Simulation summary

* Al5Ba (space group P6/mmm, No. 191), (20-21) facet: GGA-PBEsol work function 3.30 eV
* Fe6CoGe (space group R-3m), (11-20) surface: r²SCAN work function 4.78 eV
* NbTa (space group Pm-3m, No. 221), (211) facet: r²SCAN work function 3.79 eV
* La2N (space group R-3m, No. 166), (10-17) facet: r²SCAN work function 2.60 eV
* HfTaN (space group P4/nmm), (111) surface: r²SCAN work function 3.07 eV
* Hf3N4Zr2 (space group C2/m, No. 12), (201) facet: r²SCAN work function 3.09 eV
* CuNi2Y2 (space group Immm, No. 71), (001) facet, NSP calculation: r²SCAN work function 2.74 eV
* Si4Ti5 (space group P41212, No. 92), (302) facet: r²SCAN work function 4.36 eV
* Al3Ta2 (space group C2/m, No. 12), (100) facet: r²SCAN work function 4.10 eV
* AsNiZr (space group Pnma, No. 62), (112) facet, NSP calculation: r²SCAN work function 4.15 eV
* Ag2Pd5Sn (space group I4/mmm, No. 139), (114) facet: r²SCAN work function 4.78 eV
* Th2Tl (space group I4/mcm, No. 140), (211) facet: r²SCAN work function 3.55 eV
* Bi2LaRh (space group P4/nmm, No. 129), (113) facet: r²SCAN+rVV10 work function 3.72 eV
* hcp Ru (space group P63/mmc, No. 194), (0001) facet: r²SCAN work function 5.01 eV; vs experimental value: work function 5.52 eV (single crystal, (0001) face, photoemission)
* Ga3Th2Zn (space group Fmmm, No. 69), (110) facet: r²SCAN+rVV10 work function 3.81 eV
* rhombohedral Hg, (11-20) facet: r²SCAN+rVV10 work function 4.40 eV; vs experimental value: Hg (solid, R-3m): work function 4.43 eV (polycrystal, 173 K)